| compound | system | theory | remark | result |
|---|---|---|---|---|
| As dangling-bond centre with one As, one Ga and one In neighbour near the interface of Al₂O₃ and As-terminated In₀.₅Ga₀.₅As(001) | 1.4 Å into the In0.5Ga0.5As from interface 2, the lower As-terminated (001) face of In0.5Ga0.5As against Al2O3, total charge 0, reaction: As-H + H2O → As-OH + H2 | r2SCAN | one path at one site in one model; an end point may not be fully relaxed; may include a change elsewhere in the stack; more than one step, with one saddle converged; the path dips below its start; not checked against measurements | Ea,fwd 1.63 eV |
| regular silicon-silicon bond near the interface of SiO₂ on Si₀.₅Ge₀.₅(001) biaxially strained to match silicon | 1.6 Å into the Si0.5Ge0.5 from interface 1, total charge 0, reaction: Si-Si + HCl → Si-Cl + H-Si | HSE06 | one path at one site in one model; more than one step, with one saddle converged; not checked against measurements | Ea,fwd 1.44 eV; activation energy of the reverse reaction 0.91 eV |
| an O vacancy near the interface of HfO2/SiO2 on Si(110) | 0.5 Å into the amorphous SiO2 from interface 1, the upper (110) face of Si against SiO2, total charge +1, reaction: among the atoms of Si-H-Si, a step that breaks Si-H and forms Si-Si and O-H | HSE06 | one path at one site in one model; a more direct path may be much lower; more than one step, with one saddle converged; not checked against measurements | Ea,fwd 1.54 eV |
| As dangling bond backed by two Ga and one As, near the Al₂O₃/As-terminated GaAs(001) interface | 1.6 Å into the GaAs from interface 2, the lower As-terminated (001) face of GaAs against Al2O3, total charge 0, reaction: As-H + H2O → As-OH + H2 | RPBE | one path at one site in one model; a route with other bond changes is lower; an end point may not be fully relaxed; more than one step, with one saddle converged; the path dips below its start; a lower spin state wasn't relaxed; not checked against measurements | Ea,fwd 2.34 eV |
| V_O near the HfO₂/GaAs(110) interface | 0.0 Å into the GaAs from interface 1, the upper (110) face of GaAs against HfO2, total charge +1, reaction: H in the O vacancy → the vacancy + H on a nearby anion | HSE06 | one path at one site in one model; not checked against measurements | Ea,fwd 1.53 eV; activation energy of the reverse reaction 0.68 eV; energy of reaction (final minus initial state) 0.85 eV |
| interfacial Ge dangling bond (O₂Ge back-bonds) at the Ge(001)/GeO₂ interface, structural model 2 | 1.1 Å into the amorphous GeO2 from interface 1, total charge 0, reaction: Ge-H + H′2 → Ge-H′ + HH′ | HSE06 | one path at one site in one model; not checked against measurements | Ea,fwd 2.77 eV; activation energy of the reverse reaction 2.30 eV; energy of reaction (final minus initial state) 0.47 eV |
| V_N near the interfaces of Si₃N₄ on polar-terminated Al₀.₂₅Ga₀.₇₅N | 1.4 Å into the amorphous Si3N4 from interface 2, the N face, (000-1), of Al0.25Ga0.75N against Si3N4, total charge +1, reaction: the N vacancy + H2 → 2 H on its cations | HISS | one path at one site in one model; the bonds that change differ from those named; the reactants have a lower arrangement; not checked against measurements | Ea,fwd 0.81 eV; energy of reaction (final minus initial state) -0.58 eV |
| regular Si-O bond near the a-Al₂O₃/a-SiO₂ interface | 0.4 Å into the amorphous Al2O3 from interface 1, total charge 0, reaction: Si-O + HF → Si-F + H-O | RPBE | one path at one site in one model; an end point may not be fully relaxed; not checked against measurements | Ea,fwd 1.76 eV; activation energy of the reverse reaction 0.65 eV; energy of reaction (final minus initial state) 1.11 eV |
| a regular O atom near the interface of amorphous Al2O3 on SnO(001) | 3.8 Å into the amorphous Al2O3 from interface 2, total charge +1, reaction: O-H → H on another O, sought towards the channel's middle | HISS | one path at one site in one model; an end point may not be fully relaxed; not checked against measurements | Ea,fwd 1.02 eV |
| threefold-coordinated N with a dangling bond (bonded to three Ga) near the HfO₂/GaN(0001) interface | 1.2 Å into the GaN from interface 2, the N face, (000-1), of GaN against HfO2, total charge 0, reaction: N-H → bare N + H on a nearby anion | r2SCAN | one path at one site in one model; not checked against measurements | Ea,fwd 1.94 eV; activation energy of the reverse reaction 0.43 eV; energy of reaction (final minus initial state) 1.51 eV |
| an O vacancy near the interface of amorphous HfO2 on amorphous SiO2 (model 2) | 1.2 Å into the amorphous SiO2 from interface 1, total charge 0, reaction: Si-Si + H2O → Si-OH + H-Si | r2SCAN+rVV10 | one path at one site in one model; not checked against measurements | Ea,fwd 1.99 eV; activation energy of the reverse reaction 2.31 eV; energy of reaction (final minus initial state) -0.32 eV |
| Ge2O≡Si• center near the interface of HfO₂/SiO₂ with Si₀.₇₅Ge₀.₂₅(001) coherently strained to Si | 0.4 Å into the Si0.75Ge0.25 from interface 4, the lower (001) face of Si0.75Ge0.25 against SiO2, total charge 0, reaction: Si• + HF → Si-F + H | HISS | one path at one site in one model; the molecule starts bonded to another atom; the released atom ends up bonded, not free; an end point may not be fully relaxed; more than one step, with one saddle converged; the path dips below its start; not checked against measurements | Ea,fwd 1.63 eV |
| SiO₂ on Si₀.₇₅Ge₀.₂₅(110) strained to the silicon lattice | Si dangling bond (backed by three Si, a centre of the Pb family) near the interface, 0.9 Å into the Si0.75Ge0.25 from interface 1, total charge 0, reaction: Si-H + H2O → Si-OH + H2 | r2SCAN+rVV10 | one path at one site in one model; not checked against measurements | Ea,fwd 1.52 eV; activation energy of the reverse reaction 1.88 eV; energy of reaction (final minus initial state) -0.36 eV |
| C dangling bond back-bonded to three Si atoms near the interface of SiO₂ on the polar faces of 4H-SiC (model 3) | 0.8 Å into the 4H-SiC from interface 2, the C face, (000-1), of 4H-SiC against SiO2, total charge 0, reaction: C• + H2 → C-H + H | LC-ωPBE | one path at one site in one model; the same calculation in HSE06 missed its lab check | Ea,fwd 0.27 eV; activation energy of the reverse reaction 0.44 eV; energy of reaction (final minus initial state) -0.17 eV |
| C_3≡C• near the diamond(111) interface with SiO₂ | 0.7 Å into the diamond from interface 1, total charge 0, reaction: C• + HF → C-F + H | RPBE | one path at one site in one model; not checked against measurements | Ea,fwd 3.25 eV; activation energy of the reverse reaction 0.76 eV; energy of reaction (final minus initial state) 2.49 eV |
| an O vacancy near the interface of Al2O3 on Al0.25Ga0.75N(0001) | 2.7 Å into the amorphous Al2O3 from interface 1, the Ga face, (0001), of Al0.25Ga0.75N against Al2O3, total charge +2, reaction: H in the O vacancy + H on a nearby anion → the vacancy + H2 | r2SCAN | one path at one site in one model; not checked against measurements | Ea,fwd 1.09 eV |
| regular Zr-O bond near the interface of crystalline monoclinic ZrO₂(001) on amorphous SiO₂ | 0.3 Å into the monoclinic ZrO2 from interface 1, total charge 0, reaction: Zr-O + H2 → Zr-H + H-O | HISS | one path at one site in one model; not checked against measurements | Ea,fwd 1.73 eV; activation energy of the reverse reaction 0.65 eV; energy of reaction (final minus initial state) 1.08 eV |
| a Ge dangling bond (backed by two Si and one Ge) near the interface of SiO2 on relaxed Si0.25Ge0.75(001) | 1.4 Å into the Si0.25Ge0.75 from interface 1, total charge 0, reaction: Ge-H → bare Ge + H in a nearby bond | HSE06 | one path at one site in one model; more than one step, with one saddle converged; this method missed its lab check | Ea,fwd 2.22 eV; activation energy of the reverse reaction 0.64 eV |
| an O vacancy near the interface of SiO2 on the polar faces of Al0.25Ga0.75N | 1.1 Å into the amorphous SiO2 from interface 2, the N face, (000-1), of Al0.25Ga0.75N against SiO2, total charge 0, reaction: Si-Si + H2 → Si-H + H-Si | r2SCAN | one path at one site in one model; not checked against measurements | Ea,fwd 2.42 eV; activation energy of the reverse reaction 1.77 eV; energy of reaction (final minus initial state) 0.65 eV |
| O vacancy near the interface between amorphous Al₂O₃ and monolayer MoS₂, Al₂O₃ on top | 2.1 Å into the amorphous Al2O3 from interface 1, total charge 0, reaction: the O vacancy + H2 → 2 H on its cations | RPBE | one path at one site in one model; may include a change elsewhere in the stack; not checked against measurements | Ea,fwd 0.60 eV; activation energy of the reverse reaction 1.28 eV; energy of reaction (final minus initial state) -0.68 eV |
| an O vacancy near the interface of SiO2 on Si(001) | 0.0 Å into the Si from interface 1, total charge 0, reaction: among the atoms of Si-Si + HCl, a step that breaks Si-Si and Cl-H and forms Si-H, Si-H and Si-Cl | r2SCAN | one path at one site in one model; a more direct path may be much lower; not checked against measurements | Ea,fwd 1.11 eV; activation energy of the reverse reaction 0.57 eV |
| a Si dangling bond (backed by three Si) near the interface of HfO2 on Si(001) | 0.7 Å into the Si from interface 2, the lower (001) face of Si against HfO2, total charge 0, reaction: Si-H + H2O → Si-OH + H2 | r2SCAN+rVV10 | one path at one site in one model; an end point may not be fully relaxed; more than one step, with one saddle converged; not checked against measurements | Ea,fwd 0.74 eV |
| an O dangling bond (backed by two Hf) near the interface of amorphous HfO2 on monolayer MoS2 | 1.4 Å into the amorphous HfO2 from interface 2, total charge 0, reaction: O-H + H′2 → O-H′ + HH′ | HSE06+D3(BJ) | one path at one site in one model; not checked against measurements | Ea,fwd 1.31 eV; activation energy of the reverse reaction 1.33 eV; energy of reaction (final minus initial state) -0.02 eV |
| an O vacancy near the interface of Si4O5N2 on Si(001) | 0.3 Å into the amorphous Si4O5N2 from interface 1, total charge 0, reaction: Si-Si + H2S → Si-SH + H-Si | r2SCAN | one path at one site in one model; not checked against measurements | Ea,fwd 2.17 eV; activation energy of the reverse reaction 2.22 eV; energy of reaction (final minus initial state) -0.05 eV |
| Ge dangling bond back-bonded to two Ge and one O near the HfO₂/Ge(001) interface | 0.4 Å into the Ge from interface 2, the lower (001) face of Ge against HfO2, total charge 0, reaction: among the atoms of Ge-H + HF, a step that breaks Ge-H, O-Hf, Hf-O, O-H and Hf-F and forms Ge-F, Hf-O and H-H | r2SCAN | one path at one site in one model; a more direct path may be much lower; an end point may not be fully relaxed; may include a change elsewhere in the stack; more than one step, with one saddle converged; the path dips below its start; not checked against measurements | Ea,fwd 1.32 eV |
| In dangling bond (back-bonded to two P and one O) near the Al₂O₃/In-terminated InP(001) interface | 0.4 Å into the InP from interface 2, the lower cation-terminated (001) face of InP against Al2O3, total charge +1, reaction: In-H + H in a bond of the channel → bare In + H2 | r2SCAN | one path at one site in one model; the bonds that change differ from those named; the reactants have a lower arrangement; not checked against measurements | Ea,fwd 0.68 eV; energy of reaction (final minus initial state) -0.71 eV |
| a Si dangling bond (backed by two Si and one Ge) near the interface of HfO2/SiO2 on Si0.5Ge0.5(001) strained to Si | 0.5 Å into the Si0.5Ge0.5 from interface 1, the upper (001) face of Si0.5Ge0.5 against SiO2, total charge +1, reaction: Si-H → bare Si + H in a nearby bond | HSE06 | one path at one site in one model; a carrier stays in the bands, so the reacting atoms have another charge; this method missed its lab check | Ea,fwd 2.54 eV |
| Si dangling bond back-bonded to two Si and one O near the interface of the Al₂O₃/SiO₂/Si(001) stack | 0.5 Å into the Si from interface 1, the upper (001) face of Si against SiO2, total charge 0, reaction: Si• + H2 → Si-H + H | r2SCAN | one path at one site in one model; the released atom ends up bonded, not free; the same calculation in HSE06 missed its lab check | Ea,fwd 0.83 eV; activation energy of the reverse reaction 0.77 eV; energy of reaction (final minus initial state) 0.06 eV |
| •Si≡Si3 defect near the Al₂O₃/Si(001) interface | 0.5 Å into the Si from interface 2, the lower (001) face of Si against Al2O3, total charge 0, reaction: Si-H + H2O → Si-OH + H2 | HISS | one path at one site in one model; the reactants have a lower arrangement; not checked against measurements | Ea,fwd 2.07 eV; energy of reaction (final minus initial state) -0.26 eV |
| V_O near the Al₂SiO₅/GaN(0001) interface | 0.8 Å into the amorphous Al2SiO5 from interface 1, the Ga face, (0001), of GaN against Al2SiO5, total charge 0, reaction: the O vacancy + H2 → 2 H on its cations | r2SCAN | one path at one site in one model; the reactants have a lower arrangement; not checked against measurements | Ea,fwd 0.37 eV; energy of reaction (final minus initial state) -0.81 eV |
| a regular Ga-O bond near the interface of amorphous SiO2 on β-Ga2O3(-201) | 0.0 Å into the β-Ga2O3 from interface 1, total charge 0, reaction: Ga-O + HF → Ga-F + H-O | HSE06 | one path at one site in one model; a route with other bond changes is lower; may include a change elsewhere in the stack; not checked against measurements | Ea,fwd 1.25 eV; activation energy of the reverse reaction 1.08 eV |
| V_O near the SiO₂/GaN(11̄00) interface | 0.7 Å into the amorphous SiO2 from interface 1, total charge 0, reaction: the O vacancy + H2 → 2 H on its cations | HISS | one path at one site in one model; an end point may not be fully relaxed; the path dips below its start; not checked against measurements | Ea,fwd 1.86 eV |